Calculated properties

Formula, System, Functional, Remark, Result
a free-standing (10-10) film of 8 cation layers cut from wurtzite (P63mc) GaN, bare, r2SCAN+rVV10, not checked against measurements, average metal–nitrogen bond distance for surface N bonded to 3 cations 1.86 Å; mean Bader charge q_B of μ_3-N at the surface -1.54 e; average metal–nitrogen bond distance for surface N bonded to 4 cations 1.94 Å; mean Bader charge q_B of μ_4-N at the surface -1.59 e
3-cation-layer free-standing (0001) slab of hexagonal wurtzite AlN (P63mc), "2×2 periodicity, ion pairs adsorbed at 3 per 33 Å², OH⁻ on the positive side and H⁺ on the negative side", r2SCAN+rVV10, not checked against measurements, "average bond length of 3-fold coordinated N at the negative polar surface 1.81 Å; avg. N Bader charge (bound to 3 cations, negative polar face) -2.36 e; average cation–NH bond length for 3-fold coordinated NH on the negative polar surface 1.90 Å; mean Bader charge on NH bonded to 3 cations at the negative polar face -1.63 e"
a free-standing (101) film of 5 cation layers cut from tetragonal (P42/nmc) ZrO2, "indexed on a 3.6 × 3.6 × 5.2 Å cell, with 1 × (3 O replaced by 2 N) on each face per 45 Å² cell", r2SCAN+rVV10, not checked against measurements; it may have no barrier to the lower form; only metastable, average M–N_3c bond length at the higher-vacuum-level surface 2.12 Å; ⟨q_Bader⟩ of N bound to 3 cations at the higher-E_vac surface -1.65 e; average M–O_2c bond length at the higher-vacuum-level surface 2.03 Å; ⟨q_Bader⟩ of O bound to 2 cations at the higher-E_vac surface -1.33 e; average M–O_3c bond length at the higher-vacuum-level surface 2.20 Å; ⟨q_Bader⟩ of O bound to 3 cations at the higher-E_vac surface -1.36 e
a free-standing (100) film of 6 cation layers cut from rutile (P42/mnm) TiO2, "2×2 cell, with 3 × (O replaced by NH) on each face per 54 Å² cell", r2SCAN+rVV10, not checked against measurements, mean bond length of N bound to 3 cations (inside the film) 1.90 Å; mean Bader charge of N bound to 3 cations (inside the film) -1.35 e